DFT results

When the etch step CF4(g) → CF3 (on 1 Si) + F (on 1 Si), with the surface's Si-Si parted (CF4 breaking its C-F bond) on Si(111)-(2×2) in the adatom/rest-atom reconstruction, adsorbate-free (simulation cell with a 1.54 nm² cross-section parallel to the surface) is calculated with r2SCAN+rVV10 (remark: not checked against measurements), the adsorption energy of the unreacted molecule (negative = exothermic) is -0.22 eV, the reaction energy referenced to the separated reactants is -2.15 eV and the reaction energy ΔE for the same dissociation step (most stable product found relative to the isolated reactants, possibly bonded differently than in the equation) is -3.06 eV.